{"compound": "w-BN", "space_group": "P63mc", "system": "uniaxial strain ε = +3% along [11-20]", "method": "non-SCC DFTB (tight binding)", "energy relative to the unstrained cell [meV/atom]": 10.97, "uniaxial stress, positive in tension [GPa]": 17.55}
{"compound": "Cd2SeTe", "space_group": "P-4m2", "system": "+3% biaxial strain in the (001) plane, other dimensions held", "method": "optB88-vdW", "energy relative to the unstrained cell [meV/atom]": 15.03, "mean in-plane stress, positive in tension [GPa]": 2.277}
{"compound": "hexagonal V3Sb2Se3", "space_group": "P-62m", "system": "using the V3As2Se3 cell parameters", "method": "GGA-PBE", "density of states within about 0.2 eV of the Fermi level [states/eV per atom]": 0.713, "spin polarisation near the Fermi level [%]": 35.07, "largest spin moment on one atom [μB]": 1.060}
{"compound": "AlB2-type YB2", "space_group": "P6/mmm", "method": "GGA-PBE", "density of states within about 0.2 eV of the Fermi level [states/eV per atom]": 0.320, "mean Fermi velocity [10⁵ m/s]": 6.114}
{"compound": "cubic double perovskite Sr2AlSbO6", "system": "uniaxial strain ε = +0.75% along [110]", "method": "PET-OMat-S (machine-learned potential)", "volume [Å³ per atom]": 12.2}
{"compound": "anti-Ruddlesden-Popper Sr4Sb2O", "space_group": "I4/mmm", "method": "r²SCAN", "formation energy [eV per atom]": -1.83}
{"compound": "Ca2NbSnO6", "space_group": "Pmm2", "method": "GGA-PBE", "formation energy [eV per atom]": -2.42}
{"compound": "tetragonal MoWO6", "space_group": "P4mm", "system": "uniaxial strain ε = +1.5% along [100]", "method": "PET-MAD-S 1.6 (machine-learned potential)", "volume [Å³ per atom]": 14.1}
{"compound": "orthorhombic HfZrV2Si2Ge2", "space_group": "Pmm2", "system": "uniaxial strain ε = -0.75% along [001]", "method": "GGA-PBEsol", "volume [Å³ per atom]": 15.8}
{"compound": "monoclinic ZrCl4", "space_group": "P2/c", "system": "at 3 gigapascals", "method": "PBE+D3(BJ)", "remark": "doubtful", "hole mass (harmonic mean over directions) [m_e]": 1.308}
{"compound": "monoclinic Sc3AlN4", "space_group": "C2/m", "system": "-0.8% isotropic strain within the (001) plane", "method": "GGA-PBEsol", "remark": "without LO-TO splitting", "highest zone-center phonon [cm⁻¹]": 674}
{"compound": "trigonal HgTe", "space_group": "P3221", "method": "DFT-LDA", "hole mass (harmonic mean over directions) [m_e]": 1.309, "shear modulus (Hill average) [GPa]": 18.15, "Young's modulus (Hill average) [GPa]": 46.53, "elastic constant C11 [GPa]": 55.00, "elastic constant C12 [GPa]": 17.80, "experiment": "HgTe (F-43m): hole mass = 0.42 m_e (from low-temperature measurements), shear modulus = 14.6 GPa (290 K, Hill average from single-crystal stiffnesses), Young's modulus = 39.4 GPa (290 K, Hill average from single-crystal stiffnesses)"}